Computed values

- π-GdBO3 [C2/c, monoclinic]: DFT-HSE06 ε_inf 3.32, optical refractive index 1.82, birefringence magnitude 0.015, sub-bandgap reflectance 0.085, αe 5.89 Å³ per formula unit; vs experiment: GdBO3 (phase not stated): refractive index = 1.831 (at 589 nm, greatest principal value)
- Sr2MnSi2O7 melilite: r2SCAN+U average linear thermal expansion coefficient at 1000 K 11.4 ppm/K
- Pb7SnTe8 [Fm-3m, cubic], inner-shell 4f7/2 electrons of Pb atoms: DFT-HSE06 binding energy relative to the valence band maximum 136.18 eV
- PtInF6 [P-1, triclinic]: DFT-r2SCAN single-axis rms displacement u_rms (Pt, 298 K) 0.096 Å, single-axis rms displacement u_rms (In, 298 K) 0.102 Å, single-axis rms displacement u_rms (F, 298 K) 0.135 Å
- β-Mg17Al12: DFT-r2SCAN plasma frequency 4.6 eV, ⟨v_F²⟩^(1/2) 0.70 ×10⁶ m/s, electron–phonon coupling-weighted log-average phonon energy ħω_log 21 meV, coupling-weighted RMS phonon energy 25 meV, product λ⟨ω²⟩ of electron-phonon coupling strength and mean-square phonon energy 190 meV², median phonon energy weighted by α²F(ω)/ω 24 meV
- CaNb2F12 [C2], electrons: r2SCAN + spin-orbit coupling (remark: The electrons are so heavy that they may hop rather than move in bands, which the calculation assumes) Seebeck coefficient (1e+18 cm⁻³ doping, 600 K) -853 μV/K, Seebeck coefficient (1e+19 cm⁻³ doping, 600 K) -655 μV/K, Seebeck coefficient (1e+20 cm⁻³ doping, 600 K) -456 μV/K, Seebeck coefficient (1e+21 cm⁻³ doping, 600 K) -258 μV/K
- Ba2CrO4 [P21/c, monoclinic]: r2SCAN+U and HSE06 static dielectric constant κ 20
- Ga5P3Se3 [Pmm2, orthorhombic]: DFT-r2SCAN ΔEf -0.6 eV per atom
- BaPt [P63/mmc]: PBEsol + spin-orbit coupling plasma frequency 2.0 eV, ⟨v_F²⟩^(1/2) 0.45 ×10⁶ m/s, electron–phonon coupling-weighted log-average phonon energy ħω_log 7.6 meV, coupling-weighted RMS phonon energy 8.7 meV, product λ⟨ω²⟩ of electron-phonon coupling strength and mean-square phonon energy 9.8 meV², median phonon energy weighted by α²F(ω)/ω 7.4 meV
- Zn2Sn2As3P [C2, monoclinic], valence-band holes: HSE06 + spin-orbit coupling max. power factor/τ (T = 300 K) 8.2 ×10¹⁰ W/(m K² s), max. power factor/τ (T = 600 K) 30 ×10¹⁰ W/(m K² s), max. power factor/τ (T = 900 K) 59 ×10¹⁰ W/(m K² s)
- CuCrGeS4 [Imma, orthorhombic]: DFT-r2SCAN first moment of the normalized copper partial phonon density of states 131 cm⁻¹, first moment of the normalized chromium partial phonon density of states 243 cm⁻¹, first moment of the normalized germanium partial phonon density of states 167 cm⁻¹, first moment of the normalized sulfur partial phonon density of states 278 cm⁻¹
- Y3O3S [R-3, rhombohedral], valence-band holes: HSE06 + spin-orbit coupling Seebeck coefficient (1e+18 cm⁻³ doping, 600 K) 798 μV/K, Seebeck coefficient (1e+19 cm⁻³ doping, 600 K) 599 μV/K, Seebeck coefficient (1e+20 cm⁻³ doping, 600 K) 400 μV/K, Seebeck coefficient (1e+21 cm⁻³ doping, 600 K) 198 μV/K
- Sc4Se5S [C2/m]: r2SCAN + spin-orbit coupling (remark: The undoped crystal's own electrons and holes change the coefficient by 10 μV/K or more up to 10²⁰ per cm³ at 300 K, up to 10²⁰ at 600 K and up to 10²¹ at 900 K, and the second set's often at heavier doping and lower temperature too. Those values, of which some even have their sign reversed, hang on the overlap, and on giving electrons and holes the same relaxation time. r2SCAN can close a real gap. HSE06 gives these bands a gap of 0.40 eV) undoped electrical conductivity over relaxation time along the best-conducting direction at 300 K 5.4 ×10¹⁸ per Ω m s, undoped electrical conductivity over relaxation time along the best-conducting direction at 600 K 9.6 ×10¹⁸ per Ω m s, undoped electrical conductivity over relaxation time along the best-conducting direction at 900 K 15 ×10¹⁸ per Ω m s, undoped conductivity-to-relaxation-time ratio in the second most conductive principal direction at 300 K 5.2 ×10¹⁸ per Ω m s, undoped conductivity-to-relaxation-time ratio in the second most conductive principal direction at 600 K 9.1 ×10¹⁸ per Ω m s, undoped conductivity-to-relaxation-time ratio in the second most conductive principal direction at 900 K 13 ×10¹⁸ per Ω m s
- Zr8N5 [P-4m2, tetragonal]: DFT-r2SCAN electron–phonon mass-enhancement parameter λ 0.40, share of the total EPC constant due to the three lowest-frequency phonon branches 19 %, Tc 0.42 K, anisotropic Tc 0.40 K, critical temperature Tc estimated with McMillan's equation 0.52 K, superconducting transition temperature from the Allen–Dynes formula 0.53 K
- RhAsSe [P213]: DFT-r2SCAN electron Fröhlich coupling constant 0.142, electron polaron binding energy 4.4 meV, hole Fröhlich parameter αh 0.117, E_bind of the hole polaron 3.7 meV, m_pol (holes) 0.38 mₑ, ⟨ħω_LO⟩ 31 meV
- SrCaZnBi2 [Cmc21, orthorhombic], at 600 K: r2SCAN+rVV10 third-order anharmonic force in classically sampled thermal configurations as a percent of the harmonic force 30, percent of heat-carrying phonon scattering due to four-phonon processes 18, coherence contribution to lattice thermal conductivity in percent 18
- Ca2Nb2O7 [C2/m, monoclinic], at 300 K: DFT-r2SCAN frequency ω at which the normalized cumulative κL reaches 50% 55 cm⁻¹, frequency ω at which the normalized cumulative κL reaches 90% 227 cm⁻¹
- tungstenite (WS2) [P63/mmc, hexagonal], valence-band holes: PBEsol on HSE06 bands DOS effective mass including valley degeneracy at 300 K 0.62 mₑ, band-edge effective density of states at T = 300 K 1.2 ×10¹⁹ per cm³, model-predicted Seebeck coefficient α at a doping level of 1e18 cm⁻³ and T = 300 K 380 μV/K, calculated maximum power factor S²σ at T = 300 K 37 μW/(cm K²), ε_inf 10.1, static dielectric constant 10.1
- Sr2PdPt2 [Immm, orthorhombic]: DFT-r2SCAN highest phonon energy ħω_max 24 meV
- V2O3(SeO4)2 [C2/c, monoclinic]: DFT-r2SCAN gravimetric heat capacity at constant volume (298 K) 0.604 J/g·K
- TlAl(SO4)2 [P-3m1, trigonal]: DFT-r2SCAN ΔE_hull 36 meV per atom, E_coh 4.68 eV per atom, mass density 4.06 g cm⁻³, formation energy with SOC -1.806 eV per atom
- SrZrSi3O9 [P-6c2, hexagonal], mobile electrons: HSE06 + spin-orbit coupling Seebeck coefficient (1e+18 cm⁻³ doping, 600 K) -566 μV/K, Seebeck coefficient (1e+19 cm⁻³ doping, 600 K) -371 μV/K, Seebeck coefficient (1e+20 cm⁻³ doping, 600 K) -198 μV/K, Seebeck coefficient (1e+21 cm⁻³ doping, 600 K) -118 μV/K
- Nd4N2Se3 [C2/c, monoclinic]: DFT-HSE06 ε_inf 6.71, optical refractive index 2.59, birefringence magnitude 0.065, sub-bandgap reflectance 0.196, αe 34.0 Å³ per formula unit
- Cu2MnSnTe4 [I-42m, tetragonal], at 300 K: r2SCAN+rVV10 median free path of the heat carriers 94 nm, v_median of heat-carrying phonons 1.7 km/s, median relaxation time of heat-carrying phonons 54 ps
- K2Sn2O3 [I213, cubic]: r2SCAN + spin-orbit coupling intrinsic carrier concentration at 900 K 7.7e+15 cm⁻³
- C3H3MnNaO6 [P213]: r2SCAN+U+rVV10 and HSE06 largest ωLO among the polar modes 2927 cm⁻¹
- Ba3AlP3 [Cmce, orthorhombic], at 600 K: r2SCAN+rVV10 frequency ω at which the normalized cumulative κL reaches 50% 30 cm⁻¹, frequency ω at which the normalized cumulative κL reaches 90% 77 cm⁻¹
- Cu2MgSiTe3S [Cm]: r2SCAN and r2SCAN+rVV10 largest ωLO among the polar modes 452 cm⁻¹
- B2 RhIn: DFT-r2SCAN vib. free energy (50 K) 25 meV per atom, vib. free energy (100 K) 21 meV per atom, vib. free energy (200 K) -1 meV per atom, vib. free energy (298 K) -34 meV per atom, vib. free energy (600 K) -180 meV per atom, vib. free energy (1000 K) -432 meV per atom
- Sb4Te3Se3 [Cm]: HSE06 + spin-orbit coupling intrinsic carrier concentration at 300 K 3.3e+17 cm⁻³, intrinsic carrier concentration at 600 K 1.9e+18 cm⁻³, intrinsic carrier concentration at 900 K 6.8e+18 cm⁻³
- Ba3Ge6O12N2 [P-3, trigonal], mobile electrons: r2SCAN + spin-orbit coupling Seebeck coefficient (1e+18 cm⁻³ doping, 600 K) -471 μV/K, Seebeck coefficient (1e+19 cm⁻³ doping, 600 K) -276 μV/K, Seebeck coefficient (1e+20 cm⁻³ doping, 600 K) -108 μV/K
- AgCd2GaSe2S2 [Cm, monoclinic]: r2SCAN+rVV10 ΔE_hull 84 meV per atom, E_coh 3.14 eV per atom, mass density 5.26 g cm⁻³